Simulation summary

[r2SCAN meta-GGA] zinc blende indium phosphide, P–Mg defect pair (PIn–MgIn), lowest-energy structure taken separately for each charge: relaxation volume at charge -1, Fermi level at the top of the valence band = -14.8 Å3, relaxation volume ΔV_rel of the -1 charge state, Fermi energy at the conduction band edge = -28.5 Å3, minimum dE_f/dε over defect orientations for biaxial tensile strain in the (001) plane, q = -1, EF at the VBM = 54 meV/%, biaxial strain coefficient of the defect formation energy ((001) plane, tensile positive), highest value over all orientations, charge state -1, Fermi energy at the valence-band edge = 59 meV/%, dE_f/dε for uniaxial stress ∥ [110] (ε > 0 in tension, q = -1, EF = E_VBM, min. over orientations) = -3 meV/%, formation energy change per unit tensile strain under [110] uniaxial stress, highest value over orientations, q = -1, EF at the valence band maximum = 62 meV/%